Calculated properties

Compound	Symmetry	System	Method	Remark	Result
gas-phase dissociation Ge(NHMe)(NEtMe) → Ge(NHMe) + NEtMe	-	-	r²SCAN-D4//ωB97X-D3(BJ)	not checked against measurements	energy required to break the bond at T = 0 K 2.82 eV
beta-Ga2O3	C2/m	O interstitial (O_i), charge +1, spin 1/2, about C1 symmetry, nucleus: Ga with 6 O at 1.90 to 2.03 Å, 2.0 Å from the atom with the most spin	r²SCAN on HSE06 geometries	-	⁶⁹Ga quadrupole coupling constant -5.26 MHz; N↑ − N↓ in the atom's Voronoi cell 0.001 electrons
Zr adatom on the mixed Si/Zr-terminated Zr2Si(211) surface (CuAl2 structure)	-	ideal cut, lowest-energy termination	PBEsol	not checked against measurements; uses lower magnetic states in which it wasn't relaxed; this ideal face wouldn't be stable in equilibrium	effective formation energy E_f,eff at T = 300 °C, referenced to the stoichiometric bulk 0.99 eV
Ti(NH)I* → TiNI* + H* on N/Ti-terminated TiN(100)	-	-	r²SCAN+rVV10//rev-vdW-DF2	this method puts whole depositions too far uphill	reaction energy relative to isolated adsorbed species, without coadsorbate interactions 0.76 eV
water-solvated [La(OH)3(H2O)4] complex	-	roughly pentagonal bipyramidal, singlet	B3LYP-D4/C-PCM with no outer waters	-	minimum lanthanum–oxygen bond length to an OH ligand 2.339 angstrom; maximum La–O bond length to a hydroxide ligand 2.584 angstrom; minimum La–O(H2O) bond distance 2.692 angstrom; longest La–water bond distance 2.908 angstrom
layered hexagonal phase of ZnO with a beryllium cation fraction of 4.17%, constrained to stay flat	-	stress-free, one quasi-random Zn46Be2O48 cell	PBEsol	not checked against measurements	ΔE relative to wurtzite 139.2 meV per formula unit
aqueous conversion of [Ti(C4H3O5)(OH)(H2O)2] (distorted octahedral, singlet, ligand bound by 1 alcohol O and 2 carboxyl O) to [Ti(C4H4O5)(OH)2(H2O)] (trigonal bipyramidal, singlet, ligand bound by 1 alcohol O and 1 carboxyl O, protonated at carboxyl O)	-	balanced by liquid water; ligand, in any protonation state: L-malate	r²SCAN-D4/SMD//B3LYP-D4 with no outer waters	not checked against measurements	change in standard Gibbs free energy at 25 °C 13.4 kJ mol⁻¹
gaseous Co(OAc)3	-	-	ωB97M(2)//PBE0-D3(BJ)	-	energy of the quintet relative to the singlet 133.5 kJ/mol; E(triplet) − E(singlet) 98.5 kJ mol⁻¹
Al2Lu	Fd-3m	site-exchange disorder, long-range order parameter 0.76, where 1 is ordered and 0 random, atoms at rest, averaged over directions	LDA + Kubo-Greenwood on PBEsol geometries	not checked against measurements	ρ_res 117 uOhm cm
hydroxylated monoclinic ZrO2(-111), with 4.5 bridging OH per nm²	-	O atom (in C5HF6O2; bonded to C, and to Zr of the surface; one of 2 alike) of reacted hexafluoroacetylacetone (enol) (split into C5HF6O2 (on Zr) and H (on O)), coverage 0.75 per nm²	r²SCAN ΔSCF on r²SCAN+rVV10 geometries	not checked against measurements; other products may be lower	initial-state part of the O 1s shift (relative to O bonded to C in gaseous Hhfac) -0.51 eV
InGaZnO4 in a low-density amorphous state at 5.53 g/cm³	-	O atom (bonded to 1 In and 2 Ga; 2.66 Å from the defect) at interstitial H (charge -1; as H on metal; nearest metals In at 1.7 Å, Ga at 2.9 Å, In at 2.9 Å, Ga at 3.4 Å and Ga at 3.5 Å)	r²SCAN	such values missed their lab check; a learned potential made the glass; usually not the lowest form at this charge; includes a lasting rearrangement of the glass	¹⁷O quadrupolar coupling constant C_Q 3.80 MHz; electric-field-gradient (EFG) asymmetry η 0.40
amorphous Si3N4 with 4.3 NH2 and 4.3 NH per nm²	-	tricarbonyl(trimethylenemethane)ruthenium adsorbed on a full inhibitor layer of benzoic acid (bound by PhCOOH + NH2* → C7H5O2* + NH3; 4.3 per nm²), 1.16 nm² cell	ωB97M-V//r²SCAN+rVV10	not checked against measurements; one patch of a glass that a learned potential made; the slab has a lower form	adsorption energy for molecular (undissociated) adsorption, negative if favourable -0.57 eV
cyclopentadienyl adlayer on Al-terminated Al3Ti(110)	-	1.4 nm² cell	r²SCAN+rVV10//rev-vdW-DF2	not checked against measurements; the surface itself rearranges	mean energy of formation per adsorbate from CH4(g) and H2(g) at 5.7 per nm² 6.91 eV
diamond cubic Si	-	Ge–N complex (Ge_Si–N_i), charge 0, spin 1/2, about Cs symmetry	PBEsol on HSE06 geometries	-	total spin population on the Ge atoms 0.00 electrons; total spin population on the N atoms 0.01 electrons; total spin population on the Si atoms 0.98 electrons
LaRhIn	P-62m	r2SCAN structure	LAK	-	Sharvin conductance per unit area through the (0001) plane 0.495 ×10¹⁵ S/m²; Sharvin conductance per unit area through the (10-10) plane 0.335 ×10¹⁵ S/m²; Sharvin conductance per unit area through the (11-20) plane 0.340 ×10¹⁵ S/m²; Sharvin conductance per unit area through the (10-11) plane 0.485 ×10¹⁵ S/m²
amorphous indium zinc oxide (1:5 In:Zn) with one O replaced by N	-	charge 0, with N bonded to Zn at 2.01 Å, Zn at 2.03 Å, Zn at 2.05 Å, In at 2.27 Å	r²SCAN	a learned potential made the glass	AIM charge q(N) of that atom -1.24 e
O dangling bond (backed by one Si) with added H near the interface of SiO2 on Si(001) (model 4)	-	3.1 Å into the amorphous SiO2 from interface 2	HISS	one site in one model; a lower structure may be missing; the same calculation in HSE06 missed its lab check	passivation energy relative to H2 molecules (negative if exothermic) with the Fermi level at Si midgap -1.75 eV
AlMe2Cl adsorbed on hydroxylated bixbyite In2O3(111), with 3.4 bridging OH per nm²	-	coverage 0.56 per nm², intact	r²SCAN+rVV10	at best metastable, as a reacted form is lower in r2SCAN+rVV10	shortest Cl_ads–In_surf bond distance 2.69 angstrom; shortest Al_ads–O_surf bond distance 1.81 angstrom; largest adsorption-induced change in Al-Cl bond length 0.200 angstrom; largest adsorption-induced change in Al-C bond length 0.034 angstrom
Ni2Si	Pnma	H migration by the interstitial mechanism, no tunneling, in the slowest direction, along [100]	r²SCAN+rVV10 + harmonic transition-state theory on rescaled r²SCAN geometries and vibrations	not checked against measurements; reaching this path from the most stable site may cost more	log10 of the diffusion coefficient in m²/s at 100 °C -13.4; log10 of the diffusion coefficient in m²/s at 400 °C -10.1; log10 of the diffusion coefficient in m²/s at 800 °C -8.7; activation energy for diffusion from the Arrhenius slope at 400 °C 0.54 eV; log10 of the diffusion pre-exponential factor D0 (m²/s) at 400 °C -6.1
V at the coincidence interface of Cu(111) with β-Si3N4(0001)	-	substituting on the most open Cu site, one solute atom per 0.50 nm², matched at 9:1 surface cells, rotated by 0°, Si3N4 strained by -0.3% and -0.3%	r²SCAN	not checked against measurements; an idealized interface, with no sites tried inside the Si3N4; the solute relaxes over 1 Å off that site	E_seg relative to a substitutional site in bulk Cu (negative if bound) -0.15 eV
anatase TiO2:Sc,W (2 Sc and 1 W at Ti sites, 16-formula-unit cell)	-	lowest arrangement found, stress-free, space group P-4m2, the ideal anatase cell's axes a ≤ b	LDA	the same calculation in r2SCAN+rVV10 missed its lab check; functionals give different space groups	soft-mode wavenumber along a 77 cm⁻¹; b-axis soft-mode frequency 77 cm⁻¹; soft-mode frequency along the c axis 347 cm⁻¹; soft-mode fraction of the ionic dielectric constant along a 0.16; proportion of the ionic dielectric response along b arising from the soft phonon 0.16; fractional soft-mode contribution to ε_ion along c 0.54
Hf0.5Zr0.5O2/SiO2 on Si(001)	-	O atom (bonded to 1 Si at 1.60 Å and 2 Hf at 2.21 to 2.35 Å; 0.2 Å into the amorphous Hf0.5Zr0.5O2 from the SiO2/Hf0.5Zr0.5O2 interface nearest the channel's upper face) in a stack	HSE06	one small model of the interface	oxygen partial atomic charge (IAO scheme, ground state) -0.88 e
Au3In2	P-3m1	r2SCAN structure	r²SCAN + spin-orbit coupling + Boltzmann transport with a constant mean free path	the same calculation in r2SCAN missed its lab check; the lattice has imaginary phonons at 295 K in one or more functionals	apparent carrier conc. n_Hall at 295 K (from magnitude of avg. RH) 7.08 ×10²² cm⁻³; carrier Hall mobility normalised to a mean free path of 1 nm at 295 K 0.661 cm2/V·s
SiH4/Si0.5Ge0.5(100) with OH bonded to the dimer Si and H bonded to the dimer Ge, alternating from side to side along the row	-	coverage 0.82 per nm², intact	ωB97M-V//r²SCAN+rVV10	not checked against measurements; one random arrangement of the alloy	binding energy to the surface (negative if bound) -0.35 eV
non-crystalline SiO2 carrying 4.1 OH per nm² of surface	-	C atom (in a molecule with no bond to the surface; bonded to 3 H and N; one of 6 alike) of intact adsorbed SiH(NMe2)3, coverage 0.69 per nm²	PBEsol ΔSCF on r²SCAN+rVV10 geometries	its lab check passed, but had no case like this; one small patch, and a learned potential made the glass; the surface is metastable, as it has a lower form	BE(C 1s) relative to E_vac of the surface prior to adsorption (single-line experimental calibration) 291.00 eV
reaction 3 Al(CH3)3(g) + 1/2 [ScCl3]2(g) → Al3Sc(s) + 3 C2H6(g) + 3 CH3Cl(g)	-	-	ωB97M(2) with measured sublimation enthalpies and rev-vdW-DF2's formation energy of the solid	the same calculation in ωB97M-V missed its lab check	reaction enthalpy at 298 K 2.87 eV
BH2OC(CH3)(CHC(CH3)(O)) adsorbed on Rh(111)	-	-	rev-vdW-DF2	this method missed its lab check on binding energies; some starts fell apart, so it may be short-lived	harmonic ΔG_ads at 200 °C, 10 Pa -0.52 eV; harmonic ΔG_ads at 300 °C, 10 Pa -0.22 eV; harmonic ΔG_ads at 400 °C, 10 Pa 0.08 eV
acid hydrolysis of the Si–N bond in the silicon nitride cluster model Si(NH2)3-N(SiH3)2 by H3O⁺ in aqueous solution	-	3 further explicit waters, etchant at 1 mol/L, associative path	LC-ωPBE-D3(BJ)/SMD//B3LYP-D4	this method missed its lab check	Int3 adduct free energy vs. free reactants (25 °C) -101.3 kJ mol⁻¹; free energy of the adduct INT4 relative to the isolated reactants at 25 °C -32.8 kJ mol⁻¹; relative Gibbs energy of TS5 (H transfer, 25 °C, separated reactants = 0) -26.7 kJ mol⁻¹; G_rel of the 5th intermediate (adduct, T = 25 °C, referenced to separated reactants) -36.9 kJ mol⁻¹; ΔG(TS6, Si–N cleavage) vs. separated reactants at 25 °C -27.8 kJ mol⁻¹; ΔGPC relative to isolated reactants (T = 25 °C) -104.4 kJ mol⁻¹
reaction Al(C2H5)3* → Al(C2H5)2* + C2H5* on Al-terminated θ-CuAl2(001) precovered with 1.1 dmap per nm²	-	1.83 nm² cell, dmap: 1-dimethylamino-2-propoxide	harmonic transition-state theory on r²SCAN+rVV10//rev-vdW-DF2	the same calculation in rev-vdW-DF2 missed its lab check on clean surfaces' barriers; it may split as it lands; the saddle has no imaginary mode on a rigid slab; the saddle is mainly another motion than the bond's breaking; may be too fast, as any rise to the separated fragments isn't counted	log10 of the forward rate constant in s⁻¹ at 200 °C 10.3; log10 of the forward rate constant in s⁻¹ at 300 °C 10.6; log10 of the forward rate constant in s⁻¹ at 400 °C 10.8
bare Cu(111)	-	inhibitor layer of trimethylamine (bound by NMe3 → C3H8N* + ½ H2), 1.48 nm² cell, 0.7 molecules per nm²	r²SCAN+rVV10	this layer may not form	van der Waals surface coverage 0.19; diameter of the largest gap in the layer 8.6 angstrom; mean height of the topmost atoms of the molecules above the surface 3.9 angstrom
Ta_3/GaN(10-10) (clean surface)	-	unreacted with the surface	PBEsol	the same calculation in r2SCAN+rVV10 missed its lab check; rests on an intact structure that is metastable against reacting with the surface; the flat form isn't level	energy of the heaped or upright form less the flat-lying form 1.85 eV
gaseous GaF3	-	-	PBE0-D3(BJ)	-	dipole moment μ 0.01 D; HOMO energy level -11.87 eV; calculated frontier orbital energy gap 9.35 eV; ZPE 16.5 kJ mol⁻¹; S° at T = 298 K 292 J/(mol K); harmonic vibrational frequency of the most intense IR band 757 cm⁻¹